## Pt2Si3C3Sn2 (P3m1)
r2SCAN+SOC results
density of states within about 0.4 eV of the Fermi energy: 0.234 states/eV per atom

## Hf6CN5 (P2/m)
DFT-LDA results
density of states within about 0.4 eV of the Fermi energy: 0.275 states/eV per atom

## WSiGe (Cmmm), Sn substituting for Ge, 12.5% Sn
DFT (r2SCAN) results
density of states within about 0.4 eV of the Fermi energy: 0.162 states/eV per atom

## TaNbCN (Pmm2), Ge_C (next to 2 Nb and 4 Ta), 1/8 substitution
DFT (r2SCAN) results
density of states within about 0.4 eV of the Fermi energy: 0.518 states/eV per atom